Computed values

fluorite-type AuAl2, under biaxial strain of -1.5% in the (111) plane
functional: HSEsol+SOC
remark: without LO-TO splitting
top zone-centre optical mode: 281 cm^-1

FeF4 (Cmmm, no. 65), uniaxial strain ∥ [100]: -0.75%
functional: r2SCAN+rVV10
remark: not the ground state; doubtful: two programs disagree under rVV10
a-axis lattice constant: 5.840 angstrom
b-axis lattice constant: 6.882 angstrom
average strain perpendicular to the loading direction: 2.074 %

LiAg3TiSeS3 (R3m, no. 160)
functional: LDA
remark: doubtful: it includes the strain energy of another functional's geometry
LiAg3TiSe4–LiAg3TiS4 mixing energy (P-43m endmembers as reference): -0.974 meV per atom

AsSeCl (C2/m, no. 12), P = 1 GPa
functional: HSE06+D3(BJ)
average volume per atom: 22.8 A^3/atom

Li2SnF6 (P-31m, no. 162)
functional: r2SCAN
average volume per atom: 10.6 A^3/atom

Ba3CaSe4 (Cmmm)
functional: evGW@r2SCAN
theoretical bandgap: 3.56 eV

Y3SbAsSe (C2, no. 5)
functional: HSE06
average volume per atom: 26.0 A^3/atom

Ga4As2PSb (I-4, no. 82)
functional: SCAN
remark: doubtful: it includes the strain energy of another functional's geometry
formation energy: -0.32 eV per atom